[RPBE//PBE0-D3(BJ)] gas-phase reaction MoCp(CO)2(NO) → Mo(CO)2(NO) + Cp (remark: not checked against measurements): reaction enthalpy at 298 K = 408.9 kJ/mol
[r2SCAN] a-InGaZnO4 at a low density of 4.75 g/cm³, O atom (neighbours Ga at 1.80 Å (which has 4 O), Ga at 1.84 Å (4 O), Zn at 2.03 Å (4 O)), defect-free quenched configuration #6 (remark: not checked against measurements; a learned potential made the glass): initial-state O 1s binding-energy shift (relative to its element's mean in the defect-free film) = -0.24 eV
[HSE06 ΔSCF on r2SCAN+rVV10 geometries] SiO2(101) (α-cristobalite, single SiOH: 4.9 nm⁻²), O atom (in Cl3HfMgO; bonded to Hf and Mg) of the adsorbed product of the step Mg-O-H* + HfCl4 → Mg-O-HfCl3* + HCl (earlier: MgCp2 binds at O-H and loses Cp as CpH, then H2O replaces the grafted group's Cp with OH, releasing CpH), adsorption density 0.61 nm⁻² (remark: not checked against measurements; the product may have lower forms): core-level O 1s binding-energy shift (relative to O bonded to 2 H in gaseous H2O) = -3.99 eV
[r2SCAN+rVV10] hydroxylated m-HfO2(001) with 7.6 bridging OH/nm², band of the Hf-Cl stretch of Cl bonded to Hf (2 modes per cell) at the reacting site after the step O-H* + HfCl4 → O-HfCl3* + HCl, cell covering 1.1 square nanometres (remark: the product may have lower forms): mean length of the stretching bonds = 2.394 Å, Cartesian force constant between the bond's two atoms (along the bond) = 9.3 eV/Å², share of the named motion in the band = 76 %
[RPBE//rev-vdW-DF2] reaction Mo((CH3)3CN)2(N(CH3)2)2* → Mo((CH3)3CN)2(N(CH3)2)* + N(CH3)2* on Mo(110) precovered with 9.1 NH per nm², 1.75 nm² of surface per periodic cell (remark: the layer rearranges into a higher form than its reference, and a lower one may exist; it binds differently on the clean surface): energy of the transition state less that on the clean surface, both relative to the gas = 4.29 eV
[LAK on r2SCAN geometries] non-crystalline In–Ga–Zn oxide with [In]:[Ga]:[Zn] = 2:1:1, O atom (neighbours Ga at 1.88 Å (which has 3 O), Zn at 2.06 Å (4 O), Zn at 2.09 Å (4 O), In at 2.30 Å (5 O); 2.35 Å from the defect) at an O vacancy (charge +1; the missing O was bonded to 1 In, 1 Ga and 1 Zn; nearest metals Ga at 1.7 Å, In at 1.9 Å, Zn at 2.0 Å, Ga at 3.2 Å and Zn at 3.5 Å) (remark: a learned potential made the glass; this form is never the stable one in HSE06): net s spin on the atom (in its PAW sphere) = 0.007 electrons, net p spin on the atom (in its PAW sphere) = 0.068 electrons
[r2SCAN+rVV10] a 4-atom In cluster on Ru(0001), lowest form found, unreacted with the surface (remark: this method missed its lab check; a larger cell may hold a lower, longer shape; the program warned about an electronic state): binding energy per atom against isolated adatoms (positive if bound) = 0.11 eV, energy to detach one atom as an isolated adatom = 0.11 eV, binding energy per atom against free atoms (positive if bound) = 3.63 eV, energy to split into adsorbed clusters of 2 and 2 atoms = 0.32 eV
[PBEsol] hydroxylated α-Al2O3(0001), with 15.3 bridging OH per nm², band of the C-C stretch of CH bonded to two C and Hf (mixed with the bend of CH bonded to two C and Hf; the 4th highest in wavenumber of 4 such; one mode per cell) at the reacting site after the step O-H* + Hf(MeCp)2Me(OMe) → O-Hf(MeCp)2(OMe)* + CH4, 1.4 nm² cell (remark: the product may have lower forms): mean length of the stretching bonds = 1.416 Å